compound, space group, case, functional, longest center-to-vertex distance in the Cu coordination polyhedron [Å], strain component in the direction normal to (001) [%]
RuPtCu2Al8, C2, +0.5% biaxial strain in the (001) plane, PBE, 2.644, -0.623